Computed values

Q: What does MACE-MPA-0 (machine-learned potential) give for trigonal Sn₂HfSc₃N₂ (space group P3m1, no. 156)?
A: The incompressibility is 117 GPa.

Task: estimate the HSE06 hybrid DFT result for cubic AgPtY₂ (space group Fm3̄m, no. 225).
Answer: incompressibility 91 GPa

Task: estimate the DFT (PBEsol) result for tetragonal CdMgGe₂P₄ (space group I4̄, no. 82).
Answer: incompressibility 71 GPa

Task: estimate the MACE-MPA-0 (machine-learned potential) result for orthorhombic Al₂PtRh (space group Pmmm, no. 47).
Answer: incompressibility 198 GPa

Q: What does PBEsol+U give for tetragonal GaCd₂NaO₄ (space group I4̄2m, no. 121)?
A: The incompressibility is 83 GPa.

Task: estimate the r2SCAN meta-GGA result for InAl4P5 (space group I-4).
Answer: incompressibility 86 GPa

Q: What does DFT (PBEsol) give for trigonal InAu₂PdCo (space group P3m1, no. 156) (remark: not the ground state)?
A: The incompressibility is 134 GPa.

Task: estimate the PET-OMat-S (machine-learned potential) result for rhombohedral ZnSc₂O₄ (space group R3m, no. 160).
Answer: incompressibility 149 GPa